Calculated properties

- β-Si3N4(0001) with 6.0 NH2 and 6.0 NH per nm², etch step (*N)2(*NH)Si(OH) + HF(g) + H2O(g) → (*N)2SiF(OH)···*NH2 + H2O(g) (HF adding across the Si-N back bond (to *NH), with H2O as the proton's relay), 1.50 nm² cell: r²SCAN+rVV10 (remark: not checked against measurements; a proton is already shared or passed in the adsorbed state) ΔE_ads of the co-adsorbed reactant pair (negative if favorable) -1.41 eV